First-principles data

MnB$_{4}$ [Immm, #71] (sheared by +4.5% between the [001] and [100] axes) was studied in WC, where its magnetization M equals 0.10 μ_B/atom.
Within HSE06 hybrid DFT, NaNiO$_{2}$ [P2/c, #13] is found to have a magnetization M of 0.00 μ_B/atom.
Within PBEsol+SOC, Fe$_{3}$CoPt$_{2}$ [P2/m, #10] is found to have a magnetization M of 1.77 μ_B/atom.
MoMnCrO6 [P312] was studied in GGA-PBEsol (remark: not the ground state), where its magnetization M equals 0.57 μ_B/atom.